{"formula": "low-density a-InGaZnO4 model with ρ = 5.53 g·cm⁻³", "case": "O atom (of those within 4 Å) whose 1s level changes most at an O vacancy holding one H (charge +1)", "xc": "HSE06 ΔSCF on r2SCAN geometries", "remark": "not checked against measurements; a learned potential made the glass; without the cell's charged background, about 0.2 eV higher per unit of positive charge; some sites aren't minima in HSE06; some sites include a lasting rearrangement of the glass", "average O 1s chemical shift from the mean oxygen binding energy in the defect-free film (24 sites) [eV]": 0.17, "Eb(O 1s, lowest of 24 sites) − Eb(O 1s, defect-free film mean) [eV]": -0.88, "O 1s BE shift vs. the defect-free film's O mean (highest of 24 sites) [eV]": 1.46, "ΔBE(O 1s) vs. the defect-free film's O mean, avg. of the 4 sites bonded to 3 In + 1 Zn [eV]": -0.04, "site-averaged O 1s CLS in 1 In + 1 Ga + 1 Zn coordination (5 sites, site BE minus mean O BE in the defect-free film) [eV]": -0.03}